Compound	Symmetry	Theory	Mean free-carrier plasma frequency ωpl [eV]
NdRhSn	P-62m	r²SCAN, from the Fermi surface	2.90